formula & case & theory & remark & O K-edge XANES peak height (absolute cross section, peak 1 of 4) [Mb] & X-ray absorption cross-section σ at the 2nd of 4 O K-edge peaks [Mb] & O K-edge XANES peak cross-section (peak 3 of 4) [Mb] & photoabsorption cross-section σ at O K-edge peak 4 of 4 [Mb] \\
\hline
InGaZnO4 (amorphous, low density, 4.75 g/cm³) & O atom (neighbours Ga at 1.84 Å (which has 4 O), Ga at 1.96 Å (4 O), In at 2.08 Å (4 O)), melt-quench model no. 6, without defects, 1 eV smearing, energy calibration from the experimental ZnO peak position & r²SCAN with half a core hole & not checked against measurements; a learned potential made the glass & 0.92 & 1.03 & 1.11 & 0.47 \\